Simulation summary

With r2SCAN+SOC, we obtain for Pt₃VSe₂Te₆ (No. 156) a density of states within about 0.4 eV of the Fermi level of 0.495 states/eV per atom, a largest spin moment on one atom of 1.701 μB and a largest orbital moment on one atom, in size of 0.009 μB.
Calculations on Y₃Sc₂AlN₆ (No. 123) with DFT-HSE06 yield a density of 5.102 g/cm³, a mean distance to the nearest neighbour of 2.266 Å, a lattice constant a of 3.310 Å, a lattice constant c of 13.89 Å and a mean distance from the Al site to its 6 nearest neighbours of 2.284 Å.
With SevenNet-l3i5 (machine-learned potential), we obtain for ZrRu3B (Pm-3m) a longitudinal speed of sound in a polycrystal of 5.817 km/s, a transverse speed of sound in a polycrystal of 2.640 km/s and an elastic Debye temperature of 367.6 K.
Calculations on alpha-nitrogen (No. 205) with DFT (LDA) (remark: doubtful: the result may have an error that comes from the set-up or the analysis) yield a lowest optical phonon at the zone centre (negative if imaginary) of -42.10 cm⁻¹.
With DFT-r2SCAN, we obtain for In₄Bi₃Sb (No. 215) a shear modulus (Hill average) of 17.67 GPa, a Young's modulus (Hill average) of 45.87 GPa, a highest zone-centre vibration of the computed cell of 159.3 cm⁻¹, an energy of mixing from InSb and InBi in the F-43m structure of 3.524 meV/atom, a Poisson's ratio (Hill average) of 0.298 and a longitudinal speed of sound in a polycrystal of 3.038 km/s.
As measured, CuInSe2 (chalcopyrite, I-42d) has a Debye temperature of 218 K. With DFT-PBEsol, we obtain for copper indium diselenide (No. 156) an elastic Debye temperature of 207.7 K.
With DFT-r2SCAN, we obtain for Ga2B2As3Sb (Cm) a density of 5.513 g/cm³, a mean distance to the nearest neighbour of 2.209 Å, a lattice constant a of 12.52 Å, a lattice constant b of 3.738 Å, a lattice constant c of 6.629 Å and a β of the conventional cell of 99.64 °.
Calculations on InAl3O6 (Cm) with DFT-PBEsol yield a mean electronic relative permittivity of 3.523 and a long-wavelength refractive index (mean over directions) of 1.877.
Calculations on TaNbC2 (P-6) with DFT-HSE06 yield a density of states within about 0.4 eV of the Fermi level of 0.339 states/eV per atom.
With HISS, we obtain for NaAuZn₂Sn (No. 107) (on the lattice of SrAuZn2Sn) (remark: without LO-TO splitting) a top optical phonon of 161 cm⁻¹.
Calculations on Nb₂Ni₂GeSi (No. 99) with DFT-HSE06 (remark: doubtful: it includes the strain energy of another functional's geometry) yield an energy of formation of -0.64 eV per atom.
Calculations on AgBiOTe (No. 129) with MACE-MPA-0 (machine-learned potential) yield a lowest optical phonon at the zone centre (negative if imaginary) of 18.03 cm⁻¹.
With DFT-r2SCAN, we obtain for K₃ScBr₆ (No. 12) a volume of 35.3 Å³ per atom.
With DFT-PBEsol, we obtain for MgSnAsP (No. 24) (on the lattice of MgGeAsP) (remark: doubtful) a mean electronic relative permittivity of 9.938 and a long-wavelength refractive index (mean over directions) of 3.152.
With DFT-HSE06, we obtain for Cd4HgS4Te (Imm2) (+2% biaxial strain in the (001) plane, other dimensions held) a computed band gap of 1.05 eV.
Calculations on Na2HfF6 (P-62m) with DFT-r2SCAN yield a volume of 11.1 Å³ per atom.
Calculations on aluminum monotelluride (No. 166) with DFT (LDA) yield a volume of 29.6 Å³ per atom.
Calculations on Sc₃Rh₂Pt (No. 123) with DFT (LDA) yield a computed band gap of 0.00 eV.
With SevenNet-l3i5 (machine-learned potential), we obtain for FeRh₂In (No. 123) (remark: doubtful: it relaxed to a cell whose proportions differ from the given one's by over 8%; without LO-TO splitting) a top optical phonon of 186 cm⁻¹.
With GW (G0W0 from r2SCAN), we obtain for germylrubidium (No. 11) a computed band gap of 4.44 eV.
With r2SCAN+D3(BJ)+SOC, we obtain for RuAsTe (No. 14) a volume of 19.6 Å³ per atom.
Calculations on D022 WNi₃ with MACE-MPA-0 (machine-learned potential) (remark: without LO-TO splitting) yield a top optical phonon of 238 cm⁻¹.
Calculations on Al6P3AsSb2 (P3m1) (+0.5% uniaxial strain along [0001]) with mBEEF yield a volume of 23.7 Å³ per atom.
Calculations on LiTcCl6 (C2/m) with DFT (LDA) yield a computed band gap of 0.00 eV.